DFT results

HfZrSi (Ima2) / r2SCAN meta-GGA / small-sphere absorption in water over the 400–700 nm range: 14 μm²/μm³ / small-sphere absorption in water over the 700–1350 nm range: 5.0 μm²/μm³
Sc2Mg2Ag2AuTl (P-4m2) / r2SCAN meta-GGA / small-sphere absorption in water over the 400–700 nm range: 20 μm²/μm³ / small-sphere absorption in water over the 700–1350 nm range: 6.1 μm²/μm³
Ca2AlGe2 (P4/mbm) / r2SCAN meta-GGA / small-sphere absorption in water over the 400–700 nm range: 13 μm²/μm³ / small-sphere absorption in water over the 700–1350 nm range: 6.3 μm²/μm³
Y3GaSi3 (Imm2) / r2SCAN meta-GGA / small-sphere absorption in water over the 400–700 nm range: 14 μm²/μm³ / small-sphere absorption in water over the 700–1350 nm range: 6.1 μm²/μm³
Y4Ni2SnGe4 (C2/m) / r2SCAN meta-GGA / small-sphere absorption in water over the 400–700 nm range: 14 μm²/μm³ / small-sphere absorption in water over the 700–1350 nm range: 5.1 μm²/μm³
Zr4RhPd (P4/mcc) / r2SCAN meta-GGA / small-sphere absorption in water over the 400–700 nm range: 16 μm²/μm³ / small-sphere absorption in water over the 700–1350 nm range: 4.1 μm²/μm³
W2IrPt (Pmm2) / r2SCAN meta-GGA / small-sphere absorption in water over the 400–700 nm range: 7.9 μm²/μm³ / small-sphere absorption in water over the 700–1350 nm range: 4.8 μm²/μm³
Ta5Ru6Cu (Immm) / r2SCAN meta-GGA / small-sphere absorption in water over the 400–700 nm range: 7.3 μm²/μm³ / small-sphere absorption in water over the 700–1350 nm range: 3.8 μm²/μm³
La8IrPt3Te4 (R-3m) / r2SCAN+rVV10 / small-sphere absorption in water over the 400–700 nm range: 8.1 μm²/μm³ / small-sphere absorption in water over the 700–1350 nm range: 13 μm²/μm³
SrLaIr (P21/m) / r2SCAN meta-GGA / small-sphere absorption in water over the 400–700 nm range: 21 μm²/μm³ / small-sphere absorption in water over the 700–1350 nm range: 8.2 μm²/μm³
Y3As2Se (P-3m1) / r2SCAN meta-GGA / small-sphere absorption in water over the 400–700 nm range: 7.5 μm²/μm³ / small-sphere absorption in water over the 700–1350 nm range: 19 μm²/μm³
NbW5Mo2 (I4/mmm) / r2SCAN meta-GGA / small-sphere absorption in water over the 400–700 nm range: 10 μm²/μm³ / small-sphere absorption in water over the 700–1350 nm range: 4.4 μm²/μm³
ScTa2B6 (P6/mmm) / r2SCAN meta-GGA / small-sphere absorption in water over the 400–700 nm range: 16 μm²/μm³ / small-sphere absorption in water over the 700–1350 nm range: 5.9 μm²/μm³
YScZn (Pnma) / r2SCAN meta-GGA / small-sphere absorption in water over the 400–700 nm range: 17 μm²/μm³ / small-sphere absorption in water over the 700–1350 nm range: 5.3 μm²/μm³
SrAu3Ga (P63/mmc) / r2SCAN meta-GGA / small-sphere absorption in water over the 400–700 nm range: 20 μm²/μm³ / small-sphere absorption in water over the 700–1350 nm range: 4.2 μm²/μm³
Ca3Cu9Ga2 (Immm) / r2SCAN meta-GGA / small-sphere absorption in water over the 400–700 nm range: 27 μm²/μm³ / small-sphere absorption in water over the 700–1350 nm range: 4.2 μm²/μm³
YAgZnIn (F-43m) / r2SCAN meta-GGA / small-sphere absorption in water over the 400–700 nm range: 15 μm²/μm³ / small-sphere absorption in water over the 700–1350 nm range: 4.7 μm²/μm³
Sc2Mg3AgAu2 (P-4m2) / r2SCAN meta-GGA / small-sphere absorption in water over the 400–700 nm range: 24 μm²/μm³ / small-sphere absorption in water over the 700–1350 nm range: 6.3 μm²/μm³
CaAu8Al4 (I4/mmm) / r2SCAN meta-GGA / small-sphere absorption in water over the 400–700 nm range: 19 μm²/μm³ / small-sphere absorption in water over the 700–1350 nm range: 2.9 μm²/μm³
Cs3Pb2Br9 (P-3m1) / r2SCAN+rVV10 / small-sphere absorption in water over the 400–700 nm range: 7.1 μm²/μm³ / small-sphere absorption in water over the 700–1350 nm range: 7.3 μm²/μm³
Bi3Te2Se2 (C2/m) / r2SCAN+rVV10 / small-sphere absorption in water over the 400–700 nm range: 9.4 μm²/μm³ / small-sphere absorption in water over the 700–1350 nm range: 3.0 μm²/μm³
HfZn2Ge (P4/mmm) / r2SCAN meta-GGA / small-sphere absorption in water over the 400–700 nm range: 11 μm²/μm³ / small-sphere absorption in water over the 700–1350 nm range: 6.7 μm²/μm³
SrAg3Cd2 (P6/mmm) / r2SCAN meta-GGA / small-sphere absorption in water over the 400–700 nm range: 30 μm²/μm³ / small-sphere absorption in water over the 700–1350 nm range: 2.7 μm²/μm³
B2 LuRh / r2SCAN meta-GGA / small-sphere absorption in water over the 400–700 nm range: 27 μm²/μm³ / small-sphere absorption in water over the 700–1350 nm range: 5.6 μm²/μm³